Simulation summary

According to r²SCAN+U, MnP₄O₁₁ (No. 2) has a density of 2.82 g/cm³ and an energy above competing phases of 5 meV/atom. According to r²SCAN+rVV10, lead(II) sulfide (No. 63) has a density of 7.70 g/cm³, an energy above competing phases of 19 meV/atom and a cohesive energy of 3.74 eV/atom. In experiments on PbS (Fm-3m), the cohesive energy is 574.2 kJ/mol (298 K). In experiments on PbS (galena, Fm-3m), the density is 7.58 g/cm³. At the r2SCAN level, tetragonal dysprosium niobate shows a density of 7.18 g/cm³ and an energy above competing phases of -115 meV/atom. At the r2SCAN level, Zr₄N₅ (No. 87) shows a density of 6.15 g/cm³, an energy above competing phases of 56 meV/atom, a cohesive energy of 6.98 eV/atom and a states at Fermi level of 0.19 per eV per atom. According to r²SCAN+rVV10, In₃CuSr₂ (No. 8) has a density of 5.99 g/cm³, an energy above competing phases of 51 meV/atom, a cohesive energy of 3.11 eV/atom and a states at Fermi level of 0.60 per eV per atom. According to r2SCAN, Sn₂Ni₂TiSc (No. 160) has a density of 6.82 g/cm³, an energy above competing phases of 6 meV/atom, a cohesive energy of 4.70 eV/atom and a states at Fermi level of 0.55 per eV per atom. At the r2SCAN level, Cu₂GdLiP₂ (No. 164) shows a density of 6.46 g/cm³, an energy above competing phases of -46 meV/atom, a cohesive energy of 4.26 eV/atom and a states at Fermi level of 0.05 per eV per atom. According to r²SCAN+rVV10, MnBa₁₅P₄₈ (No. 1) has a density of 3.77 g/cm³, an energy above competing phases of 45 meV/atom and a cohesive energy of 4.01 eV/atom. At the r²SCAN+U level, Mn₇F₁₆ (No. 148) shows a density of 3.64 g/cm³ and an energy above competing phases of 30 meV/atom. At the r2SCAN level, Co₈Pr₃LaSb₈ (No. 123) shows a density of 8.22 g/cm³, an energy above competing phases of 170 meV/atom and a states at Fermi level of 0.39 per eV per atom. According to r2SCAN, LiMg3Zn (Cmcm) has a density of 2.57 g/cm³, an energy above competing phases of 13 meV/atom, a cohesive energy of 1.74 eV/atom and a states at Fermi level of 0.23 per eV per atom. According to r²SCAN+rVV10, Rb4HfSe4 (P42/nmc) has a density of 4.10 g/cm³, an energy above competing phases of -35 meV/atom and a cohesive energy of 3.81 eV/atom. At the r2SCAN level, Ir₂Hg₂O₇ (No. 227) shows a density of 11.20 g/cm³, an energy above competing phases of -40 meV/atom, a cohesive energy of 3.89 eV/atom and a states at Fermi level of 0.45 per eV per atom. At the r²SCAN+rVV10 level, B2 IrTi shows a density of 13.42 g/cm³, an energy above competing phases of 114 meV/atom, a cohesive energy of 7.09 eV/atom and a states at Fermi level of 0.96 per eV per atom. According to r2SCAN, GaTaIr₂ (No. 123) has a density of 17.83 g/cm³, an energy above competing phases of 17 meV/atom, a cohesive energy of 6.90 eV/atom and a states at Fermi level of 0.36 per eV per atom. At the r2SCAN level, RhRu (No. 51) shows a density of 12.46 g/cm³, an energy above competing phases of 38 meV/atom, a cohesive energy of 5.84 eV/atom and a states at Fermi level of 1.08 per eV per atom. At the r2SCAN level, Al₁₆YSr₇Si₁₆O₆₄ (No. 147) shows a density of 3.06 g/cm³, an energy above competing phases of 35 meV/atom, a cohesive energy of 6.41 eV/atom and a states at Fermi level of 0.06 per eV per atom. At the r²SCAN+rVV10 level, calcium tellurite (No. 4) shows a density of 4.33 g/cm³, an energy above competing phases of 21 meV/atom and a cohesive energy of 4.82 eV/atom. According to r²SCAN+U+rVV10, pyrophanite (MnTiO3) (R-3) has a density of 4.63 g/cm³ and an energy above competing phases of -41 meV/atom. Measurements on MnTiO3 (R-3) find a density of 4.54 g/cm³ (298 K). According to r2SCAN, La2PtSi (Amm2) has a density of 8.02 g/cm³, an energy above competing phases of 25 meV/atom, a cohesive energy of 5.57 eV/atom and a states at Fermi level of 0.45 per eV per atom. According to r²SCAN+rVV10, SbTe₃ (No. 123) has a density of 6.69 g/cm³, an energy above competing phases of 124 meV/atom, a cohesive energy of 2.53 eV/atom and a states at Fermi level of 0.57 per eV per atom. According to r²SCAN+rVV10, CaNiIn4 (Cmcm) has a density of 7.02 g/cm³, an energy above competing phases of 13 meV/atom, a cohesive energy of 3.34 eV/atom and a states at Fermi level of 0.33 per eV per atom. According to r2SCAN, Pd₅TbGe (No. 123) has a density of 10.80 g/cm³, an energy above competing phases of -22 meV/atom and a states at Fermi level of 0.14 per eV per atom. At the r²SCAN+rVV10 level, KIn5S8 (C2/m) shows a density of 4.39 g/cm³, an energy above competing phases of -5 meV/atom and a cohesive energy of 3.65 eV/atom. At the r2SCAN level, ruthenium trioxide (No. 182) shows a density of 5.91 g/cm³, an energy above competing phases of 79 meV/atom, a cohesive energy of 4.53 eV/atom and a states at Fermi level of 0.33 per eV per atom. According to r²SCAN+rVV10, ordered Mg₀.₅Hg₀.₂₅Cd₀.₂₅S (No. 82) has a density of 4.27 g/cm³, an energy above competing phases of 42 meV/atom and a cohesive energy of 3.32 eV/atom. At the r2SCAN level, Sc31NbAg32 (Im-3m) (no spin) shows a density of 6.46 g/cm³, a cohesive energy of 3.72 eV/atom and a states at Fermi level of 0.816 per eV per atom. At the r²SCAN+rVV10 level, HgNa₂SiTe₄ (No. 121) shows a density of 5.58 g/cm³, an energy above competing phases of 26 meV/atom and a cohesive energy of 2.75 eV/atom. At the r2SCAN level, Ru2Ge3 (Pbcn) shows a density of 9.19 g/cm³, an energy above competing phases of -85 meV/atom and a cohesive energy of 5.17 eV/atom. Experimentally, it has a density of 9.23 g/cm³ (orthorhombic Ru2Ge3 type, X-ray density). According to r²SCAN+rVV10, IrSb (No. 194) has a density of 13.48 g/cm³, an energy above competing phases of 100 meV/atom, a cohesive energy of 5.42 eV/atom and a states at Fermi level of 0.44 per eV per atom. At the r2SCAN level, CuLa₃Ge₃ (No. 44) shows a density of 6.61 g/cm³, an energy above competing phases of 48 meV/atom, a cohesive energy of 4.73 eV/atom and a states at Fermi level of 0.46 per eV per atom. At the r²SCAN+U level, Mo₂CaO₄ (No. 227) shows a density of 5.15 g/cm³ and an energy above competing phases of 34 meV/atom.